Calculated properties

We ran optB86b-vdW on CuI (space group P4/nmm) and found that its ρ_calc is 6.04 g/cm3 and its ΔE vs. competing phases is 31 meV atom⁻¹. Experimentally, CuI (F-43m) has a density of 5.63 g/cm³ (298 K).